DFT results

[LDA + Kubo-Greenwood on PBEsol geometries] AlRu in Pm-3m, No. 221, randomly placed Ga atoms on Al sites, 25.0 per 100 lattice sites, or 50% of the Al sites, atoms at rest, averaged over directions: residual resistivity = 4.3 μΩ cm, residual resistivity per defect concentration = 0.17 μΩ cm per % of sites
[PBEsol + Kubo-Greenwood] TiSi2 in Fddd, randomly placed Cl atoms on Si sites, 6.2 per 100 lattice sites, or 9% of the Si sites, atoms at rest, averaged over directions: residual resistivity = 102 μΩ cm, residual resistivity per defect concentration = 16 μΩ cm per % of sites